Calculations on a surface Al atom (bonded to 5 O, and to O of the adsorbate; 0.2 Å below the adsorbate-free surface's top heavy atom; Al-O 1.80 to 2.09 Å, Al-adsorbate O 1.85 Å) beside reacted acetylacetone (enol) (split into C5H7O2 (on Al) and H (on O)) on bare (1-102) surface of α-Al2O3 (0.82 nm⁻² coverage) with r2SCAN ΔSCF on r2SCAN+rVV10 geometries (remark: its calibration, in a metal, may not carry over; other products may be lower) yield a core-level Al 2p3/2 binding energy (from the vacuum level of the adsorbate-free surface, calibrated to one measured line) of 79.08 eV.
Calculations on a surface N atom (bonded to 2 H and Si, and to Zr of the adsorbate; 0.4 Å below the adsorbate-free surface's top heavy atom) beside the adsorbed product of the step N-H* + Zr(NMe2)4 → N-Zr(NMe2)3* + HNMe2 on α-cristobalite SiO2(101) with a surface NH2 density of 4.9 nm⁻² (0.61 nm⁻² coverage) with HSE06 ΔSCF on r2SCAN+rVV10 geometries (remark: its lab check passed, but had no case like this; one of several forms of this termination; the surface is metastable, as it has a lower form; the product may have lower forms) yield a core-level N 1s binding energy (from the vacuum level of the adsorbate-free surface, calibrated to one measured line) of 403.43 eV.
Calculations on Bi incorporated on the Si sublattice in hafnon (hafnium silicate) with DFT-HSE06 (remark: spin-orbit coupling matters here, and is left out; an unsure finite-size correction; a charge may not be stable; the carriers may be the host's own; the host's gap may be too narrow; this method missed its lab check) yield a transition level above valence band (-4/-5) of 6.67 eV and a transition level below conduction band (-4/-5) of 0.58 eV.
With rev-vdW-DF2, we obtain for Cu(dmap)2 adsorbed on Al-terminated θ-CuAl2(001) precovered with 2.7 CH3CH(CH2)CH3 per nm² (1.83 nm² cell, dmap: 1-dimethylamino-2-propoxide) (remark: the surface itself rearranges; the layer rearranges into a higher form than its reference, and a lower one may exist; the search may have missed a lower arrangement of the layer) a shortest bond from adsorbate Cu to surface Al of 2.33 Å, a shortest bond from adsorbate O to surface Al of 1.82 Å, a shortest bond from adsorbate N to surface Al of 2.25 Å, a longest C-C bond length within the adsorbate of 1.53 Å, a longest Cu-O bond length within the adsorbate of 2.22 Å and a longest C-O bond length within the adsorbate of 1.43 Å.
With harmonic transition-state theory on optB88-vdW//rev-vdW-DF2, we obtain for the reaction Al(CH3)2Cl* → Al(CH3)2* + Cl* on Al-terminated RuAl(100) precovered with 6.5 CH3 per nm² (1.07 nm² cell) (remark: the same calculation in rev-vdW-DF2 missed its lab check on clean surfaces' barriers; the saddle has no imaginary mode on a rigid slab; the layer rearranges into a higher form than its reference, and a lower one may exist; may be too fast, as any rise to the separated fragments isn't counted) a log10 of the reaction probability per collision from the gas (300 °C, if the layer doesn't block it) of -13.5.
Calculations on H2 on hydroxylated monoclinic HfO2(001) with 7.6 bridging OH per nm² (coverage 0.95 × 10¹⁴ cm⁻², molecular state) with RPBE-D3//r2SCAN+rVV10 (remark: not checked against measurements) yield an adsorption energy (negative if bound) of -0.13 eV.
Calculations on interstitial oxygen near the HfO2/Ge(001) heterointerface (1.1 Å into the Ge from interface 1, the upper (001) face of Ge against HfO2, bonded to 2 Ge at charge +2, bonded to 1 Ge + 1 Hf at charge -2) with DFT-HSE06 (remark: one site in one model; this method missed its lab check) yield an isotropic Ge-73 hyperfine coupling of the atom with the most spin (charge state +1) of -202.5 MHz.
With DFT-r2SCAN, we obtain for a Si vacancy neighboring a substitutional Au atom in diamond cubic silicon in Fd-3m (lowest formation energy configuration for each q) a lowest principal value of the elastic dipole (positive if it expands the crystal) (charge -1, Fermi level at the valence band top) of -31.0 eV, a middle principal value of the elastic dipole (positive if it expands the crystal) (charge -1, Fermi level at the valence band top) of -13.3 eV and a highest principal value of the elastic dipole (positive if it expands the crystal) (charge -1, Fermi level at the valence band top) of -13.3 eV.
Calculations on the Ga PKA in gallium antimonide in F-43m (E_recoil = 6.91 eV, single run, T = 0 K, N = 144 atoms, CN = 4 (Sb), PKA direction [0.34 0.92 -1], 49° off the PKA→Sb bond vector, impact parameter b = 1.1 Å to Ga 4.2 Å ahead) with PBEsol on r2SCAN geometries (remark: not checked against measurements) yield an energy stored in the relaxed damage of 3.18 eV.
With DFT-r2SCAN, we obtain for the recoil ejection of N from the surface of N-modified Cu(111) (9.1 N nm⁻² added to the bare surface) (topmost N, bonded to 3 Cu atoms of the slab, initial velocity along the outward normal, 0.66 nm² supercell, T = 0 K) (remark: this method missed its lab check on differences between elements' cohesive energies) a frozen-atom removal energy (to take neutral N far away with every atom frozen) of 5.43 eV.
With r2SCAN on r2SCAN+rVV10 geometries, we obtain for a C atom (in C2H5Al; bonded to 3 H and Al) of reacted AlMe2Cl (split into C2H5Al (on Ta), H (on Ta) and Cl (on Ta)) on clean (110) surface of tantalum (0.81 nm⁻² coverage) (remark: other products may be lower) a Bader charge of C (ground state) of -0.78 e.
With PBEsol ΔSCF on r2SCAN+rVV10 geometries, we obtain for a surface Ta atom (bonded to 5 N, and to F of the adsorbate; 0.6 Å below the adsorbate-free surface's top heavy atom; one of 2 alike) beside intact adsorbed BF3 on TaN(100) (cubic, clean, distorted) (0.65 nm⁻² coverage) (remark: its lab check passed, but had no case like this; the thin slab distorts; the surface is metastable, as it has a lower form; the slab is probably too thin, so it may be 0.4 eV off) a core-level Ta 4f7/2 binding-energy shift (relative to the substrate's own line) of -0.09 eV.
With PBEsol at r2SCAN's lattice, we obtain for a vacant Y site neighboring N incorporated on the O sublattice in bixbyite yttrium oxide (charge state +1, C1 symmetry) (remark: the defect has a further local mode, which wasn't calculated) a mean distance from N to 2 O neighbours (for the defect's N) of 1.365 Å.
With PBEsol on r2SCAN+rVV10 geometries, we obtain for perovskite SrZrO3 with 1 N and 1 F both substituting for O per 8 formula units (most stable configuration found, fully relaxed, P1 symmetry, pseudocubic a ≤ b ≤ c) (remark: not checked against measurements) a mean Born effective charge of Sr along a of 2.44 e, a mean Born effective charge of Sr along b of 2.50 e, a mean Born effective charge of Sr along c of 2.53 e, a mean Born effective charge of Zr along a of 5.83 e, a mean Born effective charge of Zr along b of 5.83 e and a mean Born effective charge of Zr along c of 5.70 e.
With HSE06 on r2SCAN geometries, we obtain for a Ga atom (bonded to 5 O; 2.45 Å from the defect) at an O vacancy holding two H (charge +2; as one H on metal and a hydroxyl; the missing O was bonded to 2 Ga and 1 Zn; nearest metals Ga at 1.7 Å, Ga at 1.9 Å, Zn at 2.3 Å, Zn at 2.7 Å and Ga at 3.4 Å) in amorphous ternary oxide containing gallium and zinc in a mole ratio of 1 to 1 (remark: such values missed their lab check; a learned potential made the glass) a quadrupole coupling C_Q of ⁷¹Ga of -20.0 MHz.
Calculations on cleavage fracture on (100) planes in aluminum antimonide in F-43m (for a stepped cleave in a cell measuring 6.18 by 6.18 Å) with DFT-r2SCAN (remark: not checked against measurements; the clean faces are a reconstruction, which may need heat to form; may depend on the slab's thickness) yield a relaxed work of separation (both faces together, for the lowest structure found in r2SCAN) of 1.76 J/m².
Calculations on the etch step (*P)2(*PCl)GaCl → the surface without it + GaCl(g) (GaCl leaving; once the site has reacted with 1 Cl2) on (110)-oriented GaP with a clean surface (surface area of 1.25 nm² per cell) with r2SCAN+rVV10 (remark: not checked against measurements) yield a reaction energy (to the separated products) of 3.19 eV and a desorption energy of the gaseous product of 1.30 eV.
Calculations on N incorporated on the O sublattice neighboring N incorporated on the O sublattice in hexagonal lanthanum oxide in P-3m1 (charge +3, spin 1/2, on the O site with 4 La at a mean 2.39 Å and the O site with 4 La at a mean 2.39 Å, about Ci symmetry, nucleus: La with 6 O at 2.34 to 2.71 Å and 1 N at 2.98 Å, 2.98 Å from the atom with the most spin, mean of 2 alike) with DD-PBE0 on HSE06 geometries (remark: the isotropic part lacks core polarization) yield an isotropic ¹³⁹La hyperfine coupling a of -3.56 MHz and an axial ¹³⁹La hyperfine coupling b (A∥ = a + 2b) of 0.24 MHz.
Calculations on a C atom (bonded to 3 H and C; one of 2 alike) of gaseous diethylamine (HNEt2) (isolated molecule) with all-electron r2SCAN ΔSCF on r2SCAN+rVV10 geometries yield a core-level C 1s binding-energy shift (relative to C bonded to 4 H in gaseous CH4) of -0.30 eV.
With LAK on r2SCAN geometries, we obtain for cubic BN (F-43m) with Be on 3.12% of the B sites (2.7×10²¹ cm⁻³) (periodic array of neutral dopants, at the undoped r2SCAN lattice, no spin-orbit coupling) (remark: not checked against measurements) a band velocity relative to the undoped band's (corrected for the array's band folding, at the Fermi surface) of 0.95, a spectral weight kept by the unfolded band (at the Fermi surface) of 89 %, a share of the band on Be (at the Fermi surface) of 2.7 % and a share of the band on the replaced atom before doping (at the Fermi surface) of 0.5 %.
Calculations on the recoil ejection of F from the surface of F-modified Mo(100) (7.6 F nm⁻² added to the bare surface) (0.79 nm² slab at 0 K, F launched along the outward normal from 0.01 Å below the top atom, 2 bonds to substrate Mo) with r2SCAN molecular dynamics (remark: this method missed its lab check on differences between elements' cohesive energies; the fragment may still share charge with the slab where its flight was stopped) yield a threshold recoil energy of 5.81 eV and a ratio of the threshold recoil energy to the frozen-atom removal energy of 1.04.
With DD-RSH-CAM, we obtain for interstitial C in ferroelectric LiTaO3 in R3c (remark: a lower state may be missing; this method missed its lab check) a transition level below conduction band (+4/0) of 1.71 eV.
Calculations on the Pt interstitial in wurtzite aluminum nitride in P63mc (neutral charge state, defect density 1×10²⁰ cm⁻³) with PBEsol (partly with r2SCAN force constants) + T-matrix and Boltzmann transport (remark: the same calculation in r2SCAN missed its lab check) yield a lattice thermal conductivity at 300 K (perpendicular to c) of 67.0 W/(m K) and a lattice thermal conductivity at 300 K (along c) of 76.0 W/(m K).
Calculations on crystalline SbBr3 (molecular crystal, space group Pnma, Z = 4) with r2SCAN+rVV10//rev-vdW-DF2 (remark: the same calculation in rev-vdW-DF2 missed its lab check on differences between like compounds; melting and decomposition are ignored; the crystal's vibrations may need more k-points) yield a log10 of the vapor pressure in Pa (25 °C) of 0.4, a log10 of the vapor pressure in Pa (50 °C) of 1.5, a log10 of the vapor pressure in Pa (100 °C) of 3.2, a log10 of the vapor pressure in Pa (150 °C) of 4.4 and a sublimation temperature at a vapor pressure of 1 Torr of 340 K.